crystal & system & theory & remark & result \\
\hline
pair of neutral F and Mn atoms in vacuum & zero of energy at infinitely separated atoms, lowest electronic state obtained & scalar-relativistic LDA & not checked against measurements & E_int at R = 0.125 Å 10949.6 eV; E_int at R = 0.15 Å 7937.0 eV; E_int at R = 0.2 Å 4516.4 eV; E_int at R = 0.25 Å 2797.0 eV; E_int at R = 0.3 Å 1860.4 eV; E_int at R = 0.35 Å 1302.6 eV \\
fluorine incorporated in place of oxygen in an amorphous In-Ga-O network (In-to-Ga ratio of 3 to 1) & O site with bonds to Ga (1.81, 1.99 Å) and In (2.10 Å) before defect formation, εF at the CBM, μ = ½E(F2) and ½E(O2) & HISS & a learned potential made the glass; not checked against measurements; one site in one model & defect formation energy E^f[X^q] for q = +1 -0.66 eV \\